trigonal ZnPtCs2 in P-3m1, no. 164 was studied in r2SCAN+rVV10, where its shear modulus equals 8 GPa and its elastic modulus equals 21 GPa.

triclinic W3Hf5O19 in P-1, no. 2 was studied in HSE06 hybrid DFT, where its calculated direct gap Eg^dir equals 3.65 eV.

BiTaO4 in Pnna was studied in r2SCAN meta-GGA, where its formation enthalpy equals -2.43 eV atom⁻¹.

Within r2SCAN+rVV10, orthorhombic LiSbSeS in Pnma, no. 62 is found to have a ρ_calc of 4.23 g cm⁻³, a signed distance to the hull of all other phases (positive above) of 6 meV per atom and a crystal binding energy relative to isolated atoms of 3.31 eV atom⁻¹.